Simulation summary

1. SmPd2Al3 (10-10) [P6/mmm]: r2SCAN surface energy 1.46 J/m²
2. KCd2Ge2 (101) [I4/mmm], different surface termination: r2SCAN surface energy 0.57 J/m²
3. Fe5Pt [Cmmm], (201) surface: r2SCAN surface energy 2.49 J/m²
4. GdCuSb2 (001) [P4/nmm]: r2SCAN surface energy 0.76 J/m²
5. Mg16Ti7GeO32 [C2], (110) surface: r2SCAN (remark: may be polar) surface energy 1.79 J/m²
6. ordered ZnTe0.8Se0.2 (11-21) [P3m1]: r²SCAN+rVV10 surface energy 0.44 J/m²
7. ZrIr2 [Fd-3m], (311) surface: r2SCAN surface energy 2.21 J/m²
8. C40 NbSi2 [P6422], (11-22) surface: r2SCAN surface energy 2.22 J/m²
9. Hg5Ga2Se8 (112) [I-4m2]: r²SCAN+rVV10 (remark: perhaps lowered by a distortion) surface energy 0.36 J/m²
10. SrRu3O9 (021) [P21/m]: r2SCAN surface energy 0.71 J/m²
11. Zr3TiSn4O12 [Pm], (010) surface: r2SCAN surface energy 1.08 J/m²
12. Ni7Ga3 (310) [C2/m]: r2SCAN surface energy 2.00 J/m²
13. Zr3Ru4In (110) [Im-3m]: r2SCAN surface energy 2.22 J/m²
14. ZnSn(BO3)2 (10-14) [R-3]: r2SCAN surface energy 0.97 J/m²
15. La2SnTe [I41/amd], (100) surface: r2SCAN surface energy 0.54 J/m²
16. Li3Rh2Bi2 (0001) [R3m]: r2SCAN (remark: perhaps lowered by a distortion) surface energy 0.63 J/m²
17. LaPdBi2 [P4/nmm], (100) surface: r²SCAN+rVV10 surface energy 0.92 J/m²
18. Sc2TiO5 (110) [Cmcm]: r2SCAN surface energy 0.88 J/m²
19. Bi15ScO24 [P1], (12-1) surface: r2SCAN surface energy 0.25 J/m²
20. CaMgFe2Ti2(PO4)6 (2-1-16) [R3]: r²SCAN+U (remark: perhaps lowered by a distortion) surface energy 0.84 J/m²
21. GdFeNi4 [P-6m2], (10-10) surface: r2SCAN surface energy 1.87 J/m²
22. Ca4In2N [I41/amd], (112) surface: r2SCAN surface energy 0.86 J/m²
23. Ca3Au3In (102) [Pnma]: r2SCAN surface energy 0.84 J/m²
24. Gd3MgO (100) [Pm-3m]: r2SCAN surface energy 0.96 J/m²